First-principles data

1. MgCd2ZnTe4 in C2, Bi_{Te} (site 1 of 5), 1 out of 16: DFT-r2SCAN substitution energy E_sub 2.36 eV
2. discandium carbide in P-3m1, Li_{Sc}, 1 out of 18: vdW-DF DOS near E_F (about ±0.4 eV) 0.762 states/eV per atom
3. Hf4MoPd in P4/mmm, (110) face, film 9.4 angstroms in thickness: r²SCAN+SOC DOS near E_F (about ±0.2 eV) 1.117 states/eV per atom
4. Ca6Zn5Ga in Cmmm: SG4 DOS near E_F (about ±0.4 eV) 0.623 states/eV per atom
5. Ni2SnAs in Pmmn: DFT-PBEsol B_0 142 GPa
6. RbSr2BiO5 in Immm: DFT-PBEsol calculated largest gap near E_F 1.335 eV, calculated HOMO-LUMO gap 1.335 eV
7. Mg2SeI2 in R-3m, sheet, 2L: optB88-vdW electron affinity (EA) 3.49 eV
8. Ta5Mo4Pt in P4/mmm: DFT-r2SCAN formation energy from the elements -0.28 eV atom⁻¹
9. Tl3FeCl5 in Fmmm, Va_{Tl}× (14-fold site), periodic cell with 36 atoms: DFT-HSE06 (remark: doubtful: the cells may be in different spin or electronic states, so their differences needn't come from the stated change) largest on-site spin moment 3.653 μB
10. Au2Bi3 in P63/mmc: MACE-MPA-0 (machine-learned potential) B_0 61 GPa
11. HfCu4Al in F-43m: r²SCAN+SOC DOS near E_F (about ±0.4 eV) 0.418 states/eV per atom
12. Ti2Os3RuSi2 in Pn-3m: optB86b-vdW (remark: doubtful: it includes the strain energy of another functional's geometry) excess enthalpy over a mechanical mixture of Fm-3m TiRu2Si and Fm-3m TiOs2Si 0.639 meV per atom